Simulation summary

free pair of neutral nitrogen and xenon atoms, lowest electronic state found, relative to the separated-atom limit by scalar-relativistic CCSD(T) (remark: not checked against measurements) → potential energy of interaction with the atoms 0.5 Å apart 791.5 eV, potential energy of interaction with the atoms 0.6 Å apart 454.2 eV, potential energy of interaction with the atoms 0.7 Å apart 277.5 eV, potential energy of interaction with the atoms 0.8 Å apart 178.1 eV, potential energy of interaction with the atoms 0.9 Å apart 117.0 eV, potential energy of interaction with the atoms 1 Å apart 74.88 eV
free pair of neutral cobalt and barium atoms, lowest electronic state found, relative to the separated-atom limit by scalar-relativistic MP2 (remark: not checked against measurements; less sure, as one determinant describes the pair poorly) → potential energy of interaction with the atoms 2 Å apart 1.427 eV
free pair of neutral technetium and tantalum atoms, lowest electronic state found, relative to the separated-atom limit by scalar-relativistic ωB97M-V (remark: not checked against measurements) → potential energy of interaction with the atoms 0.8 Å apart 612.0 eV, potential energy of interaction with the atoms 0.9 Å apart 358.0 eV, potential energy of interaction with the atoms 1 Å apart 210.6 eV
free pair of neutral neon and vanadium atoms, lowest electronic state found, relative to the separated-atom limit by scalar-relativistic LDA (remark: not checked against measurements) → potential energy of interaction with the atoms 2.6 Å apart -0.037 eV
free pair of neutral cobalt and osmium atoms, lowest electronic state found, relative to the separated-atom limit by scalar-relativistic r²SCAN (remark: not checked against measurements; r2SCAN's free Co atom has a configuration that isn't the lowest in CCSD(T); lacks spin-orbit coupling, which matters here) → potential energy of interaction with the atoms 1.6 Å apart 2.744 eV, potential energy of interaction with the atoms 1.8 Å apart -1.579 eV, potential energy of interaction with the atoms 2 Å apart -2.794 eV
an isolated pair of neutral V and Ni atoms, lowest electronic state found, relative to the separate atoms by scalar-relativistic ωB97M-V (remark: not checked against measurements) → potential energy of interaction with the atoms 1.1 Å apart 35.86 eV, potential energy of interaction with the atoms 1.2 Å apart 20.50 eV, potential energy of interaction with the atoms 1.3 Å apart 11.55 eV, potential energy of interaction with the atoms 1.4 Å apart 6.440 eV, potential energy of interaction with the atoms 1.5 Å apart 3.394 eV, potential energy of interaction with the atoms 1.6 Å apart 1.570 eV
free pair of neutral cesium and osmium atoms, lowest electronic state found, relative to the separated-atom limit by scalar-relativistic ωB97M-V (remark: not checked against measurements; lacks spin-orbit coupling, which matters here) → potential energy of interaction with the atoms 1.2 Å apart 136.8 eV, potential energy of interaction with the atoms 1.3 Å apart 88.70 eV, potential energy of interaction with the atoms 1.4 Å apart 57.35 eV, potential energy of interaction with the atoms 1.5 Å apart 37.07 eV, potential energy of interaction with the atoms 1.6 Å apart 23.44 eV, potential energy of interaction with the atoms 1.8 Å apart 8.722 eV
free pair of neutral scandium and zirconium atoms, lowest electronic state found, relative to the separated-atom limit by scalar-relativistic MP2 (remark: not checked against measurements) → potential energy of interaction with the atoms 0.4 Å apart 2794.4 eV, potential energy of interaction with the atoms 0.45 Å apart 1991.6 eV, potential energy of interaction with the atoms 0.5 Å apart 1467.5 eV, potential energy of interaction with the atoms 0.6 Å apart 848.5 eV, potential energy of interaction with the atoms 0.7 Å apart 514.5 eV, potential energy of interaction with the atoms 0.8 Å apart 315.0 eV
an isolated pair of neutral Ar and W atoms, lowest electronic state found, relative to the separate atoms by scalar-relativistic Hartree-Fock (remark: not checked against measurements) → potential energy of interaction with the atoms 0.7 Å apart 592.4 eV, potential energy of interaction with the atoms 0.8 Å apart 364.9 eV, potential energy of interaction with the atoms 0.9 Å apart 229.3 eV
free pair of neutral zinc and tin atoms, lowest electronic state found, relative to the separated-atom limit by scalar-relativistic MP2 (remark: not checked against measurements) → potential energy of interaction with the atoms 0.8 Å apart 430.4 eV, potential energy of interaction with the atoms 0.9 Å apart 271.7 eV, potential energy of interaction with the atoms 1 Å apart 169.1 eV, potential energy of interaction with the atoms 1.1 Å apart 105.0 eV, potential energy of interaction with the atoms 1.2 Å apart 66.06 eV, potential energy of interaction with the atoms 1.3 Å apart 42.03 eV
an isolated pair of neutral Fe and Sr atoms, lowest electronic state found, relative to the separate atoms by scalar-relativistic MP2 (remark: not checked against measurements) → potential energy of interaction with the atoms 1 Å apart 101.5 eV, potential energy of interaction with the atoms 1.1 Å apart 60.42 eV, potential energy of interaction with the atoms 2.2 Å apart 0.430 eV, potential energy of interaction with the atoms 2.4 Å apart 0.209 eV
an isolated pair of neutral In and Sn atoms, lowest electronic state found, relative to the separate atoms by scalar-relativistic Hartree-Fock (remark: not checked against measurements) → potential energy of interaction with the atoms 1.4 Å apart 51.52 eV, potential energy of interaction with the atoms 1.5 Å apart 34.28 eV, potential energy of interaction with the atoms 1.6 Å apart 23.04 eV, potential energy of interaction with the atoms 1.8 Å apart 10.60 eV, potential energy of interaction with the atoms 2 Å apart 4.561 eV, potential energy of interaction with the atoms 2.2 Å apart 1.346 eV
an isolated pair of neutral Ti and Ni atoms, lowest electronic state found, relative to the separate atoms by scalar-relativistic ωB97M-V (remark: not checked against measurements) → potential energy of interaction with the atoms 0.5 Å apart 1086.5 eV, potential energy of interaction with the atoms 0.6 Å apart 551.5 eV, potential energy of interaction with the atoms 0.7 Å apart 299.2 eV, potential energy of interaction with the atoms 0.8 Å apart 172.6 eV, potential energy of interaction with the atoms 0.9 Å apart 102.9 eV, potential energy of interaction with the atoms 1 Å apart 61.31 eV
free pair of neutral chromium atoms, lowest electronic state found, relative to the separated-atom limit by scalar-relativistic Hartree-Fock (remark: not checked against measurements) → potential energy of interaction with the atoms 1.1 Å apart 37.35 eV, potential energy of interaction with the atoms 1.2 Å apart 24.76 eV, potential energy of interaction with the atoms 1.3 Å apart 17.04 eV, potential energy of interaction with the atoms 1.4 Å apart 12.14 eV, potential energy of interaction with the atoms 1.5 Å apart 8.799 eV, potential energy of interaction with the atoms 1.6 Å apart 6.442 eV
free pair of neutral nickel and tellurium atoms, lowest electronic state found, relative to the separated-atom limit by scalar-relativistic LDA (remark: not checked against measurements) → potential energy of interaction with the atoms 2.2 Å apart -4.401 eV
an isolated pair of neutral Sn atoms, lowest electronic state found, relative to the separate atoms by scalar-relativistic PBE0 (remark: not checked against measurements) → potential energy of interaction with the atoms 1.4 Å apart 48.14 eV, potential energy of interaction with the atoms 1.5 Å apart 31.19 eV, potential energy of interaction with the atoms 1.6 Å apart 20.07 eV, potential energy of interaction with the atoms 1.8 Å apart 7.711 eV, potential energy of interaction with the atoms 2 Å apart 2.150 eV, potential energy of interaction with the atoms 2.2 Å apart -0.591 eV
free pair of neutral lead and bismuth atoms, lowest electronic state found, relative to the separated-atom limit by scalar-relativistic Hartree-Fock (remark: not checked against measurements; lacks spin-orbit coupling, which matters here) → potential energy of interaction with the atoms 1.2 Å apart 193.3 eV, potential energy of interaction with the atoms 1.3 Å apart 126.5 eV, potential energy of interaction with the atoms 1.4 Å apart 83.62 eV, potential energy of interaction with the atoms 1.5 Å apart 55.71 eV, potential energy of interaction with the atoms 1.6 Å apart 37.30 eV, potential energy of interaction with the atoms 1.8 Å apart 16.73 eV
an isolated pair of neutral Be and Ba atoms, lowest electronic state found, relative to the separate atoms by scalar-relativistic ωB97M-V (remark: not checked against measurements) → potential energy of interaction with the atoms 1.5 Å apart 10.35 eV, potential energy of interaction with the atoms 1.6 Å apart 7.686 eV, potential energy of interaction with the atoms 1.8 Å apart 4.543 eV, potential energy of interaction with the atoms 2 Å apart 2.757 eV, potential energy of interaction with the atoms 2.2 Å apart 1.698 eV, potential energy of interaction with the atoms 2.4 Å apart 1.144 eV
free pair of neutral silicon and antimony atoms, lowest electronic state found, relative to the separated-atom limit by scalar-relativistic MP2 (remark: not checked against measurements) → potential energy of interaction with the atoms 1.3 Å apart 34.00 eV, potential energy of interaction with the atoms 1.4 Å apart 22.26 eV, potential energy of interaction with the atoms 1.5 Å apart 13.94 eV, potential energy of interaction with the atoms 1.6 Å apart 8.068 eV, potential energy of interaction with the atoms 1.8 Å apart 1.202 eV, potential energy of interaction with the atoms 2 Å apart -1.487 eV
free pair of neutral nitrogen and tantalum atoms, lowest electronic state found, relative to the separated-atom limit by scalar-relativistic Hartree-Fock (remark: not checked against measurements) → potential energy of interaction with the atoms 0.5 Å apart 764.5 eV, potential energy of interaction with the atoms 0.6 Å apart 422.9 eV, potential energy of interaction with the atoms 0.7 Å apart 238.7 eV
free pair of neutral nickel and rhodium atoms, lowest electronic state found, relative to the separated-atom limit by scalar-relativistic r²SCAN (remark: not checked against measurements) → potential energy of interaction with the atoms 1.3 Å apart 24.93 eV, potential energy of interaction with the atoms 1.4 Å apart 14.15 eV, potential energy of interaction with the atoms 1.5 Å apart 7.374 eV, potential energy of interaction with the atoms 1.6 Å apart 3.117 eV, potential energy of interaction with the atoms 1.8 Å apart -0.935 eV, potential energy of interaction with the atoms 2 Å apart -2.127 eV
free pair of neutral technetium and ruthenium atoms, lowest electronic state found, relative to the separated-atom limit by scalar-relativistic LDA (remark: not checked against measurements) → potential energy of interaction with the atoms 0.3 Å apart 11098.9 eV, potential energy of interaction with the atoms 0.35 Å apart 7608.0 eV, potential energy of interaction with the atoms 0.4 Å apart 5294.5 eV, potential energy of interaction with the atoms 0.45 Å apart 3726.2 eV, potential energy of interaction with the atoms 0.5 Å apart 2710.2 eV, potential energy of interaction with the atoms 0.6 Å apart 1538.5 eV
free pair of neutral cobalt and yttrium atoms, lowest electronic state found, relative to the separated-atom limit by scalar-relativistic PBE0 (remark: not checked against measurements) → potential energy of interaction with the atoms 0.25 Å apart 10697.7 eV, potential energy of interaction with the atoms 0.3 Å apart 7010.9 eV, potential energy of interaction with the atoms 0.35 Å apart 4653.3 eV, potential energy of interaction with the atoms 0.4 Å apart 3234.0 eV, potential energy of interaction with the atoms 0.45 Å apart 2320.3 eV, potential energy of interaction with the atoms 0.5 Å apart 1690.4 eV
an isolated pair of neutral Ag and Sn atoms, lowest electronic state found, relative to the separate atoms by scalar-relativistic ωB97M-V (remark: not checked against measurements) → potential energy of interaction with the atoms 0.35 Å apart 8936.8 eV, potential energy of interaction with the atoms 0.4 Å apart 6175.3 eV, potential energy of interaction with the atoms 0.45 Å apart 4469.9 eV, potential energy of interaction with the atoms 0.5 Å apart 3332.2 eV, potential energy of interaction with the atoms 0.6 Å apart 1899.0 eV, potential energy of interaction with the atoms 0.7 Å apart 1091.4 eV
free pair of neutral copper and ruthenium atoms, lowest electronic state found, relative to the separated-atom limit by scalar-relativistic r²SCAN (remark: not checked against measurements) → potential energy of interaction with the atoms 1.3 Å apart 28.38 eV, potential energy of interaction with the atoms 1.4 Å apart 17.35 eV, potential energy of interaction with the atoms 1.5 Å apart 10.37 eV, potential energy of interaction with the atoms 1.6 Å apart 5.616 eV, potential energy of interaction with the atoms 1.8 Å apart 0.583 eV, potential energy of interaction with the atoms 2 Å apart -1.359 eV
free pair of neutral strontium and indium atoms, lowest electronic state found, relative to the separated-atom limit by scalar-relativistic ωB97M-V (remark: not checked against measurements) → potential energy of interaction with the atoms 1.3 Å apart 69.25 eV, potential energy of interaction with the atoms 1.4 Å apart 48.46 eV, potential energy of interaction with the atoms 1.5 Å apart 34.25 eV, potential energy of interaction with the atoms 1.6 Å apart 24.45 eV, potential energy of interaction with the atoms 1.8 Å apart 12.77 eV, potential energy of interaction with the atoms 2 Å apart 6.759 eV
free pair of neutral yttrium and cadmium atoms, lowest electronic state found, relative to the separated-atom limit by scalar-relativistic CCSD(T) (remark: not checked against measurements) → potential energy of interaction with the atoms 1.6 Å apart 21.32 eV, potential energy of interaction with the atoms 1.8 Å apart 10.86 eV, potential energy of interaction with the atoms 2 Å apart 5.653 eV, potential energy of interaction with the atoms 2.2 Å apart 2.963 eV, potential energy of interaction with the atoms 2.6 Å apart 0.571 eV, potential energy of interaction with the atoms 2.8 Å apart 0.134 eV
free pair of neutral rubidium and hafnium atoms, lowest electronic state found, relative to the separated-atom limit by scalar-relativistic MP2 (remark: not checked against measurements) → potential energy of interaction with the atoms 1 Å apart 220.1 eV
free pair of neutral carbon and thallium atoms, lowest electronic state found, relative to the separated-atom limit by scalar-relativistic MP2 (remark: not checked against measurements; lacks spin-orbit coupling, which matters here) → potential energy of interaction with the atoms 1.4 Å apart 7.542 eV, potential energy of interaction with the atoms 1.5 Å apart 3.836 eV, potential energy of interaction with the atoms 1.6 Å apart 1.585 eV, potential energy of interaction with the atoms 1.8 Å apart -0.909 eV, potential energy of interaction with the atoms 2 Å apart -2.194 eV
an isolated pair of neutral O and Tc atoms, lowest electronic state found, relative to the separate atoms by scalar-relativistic ωB97M-V (remark: not checked against measurements) → potential energy of interaction with the atoms 1 Å apart 32.20 eV, potential energy of interaction with the atoms 1.1 Å apart 15.64 eV, potential energy of interaction with the atoms 1.2 Å apart 5.931 eV, potential energy of interaction with the atoms 1.3 Å apart 0.333 eV, potential energy of interaction with the atoms 1.4 Å apart -2.656 eV, potential energy of interaction with the atoms 1.5 Å apart -3.972 eV
an isolated pair of neutral B and Na atoms, lowest electronic state found, relative to the separate atoms by scalar-relativistic CCSD(T) (remark: not checked against measurements) → potential energy of interaction with the atoms 2 Å apart -0.082 eV, potential energy of interaction with the atoms 2.2 Å apart -0.565 eV
free pair of neutral molybdenum and osmium atoms, lowest electronic state found, relative to the separated-atom limit by scalar-relativistic ωB97M-V (remark: not checked against measurements; lacks spin-orbit coupling, which matters here) → potential energy of interaction with the atoms 1.8 Å apart -0.822 eV, potential energy of interaction with the atoms 2 Å apart -2.034 eV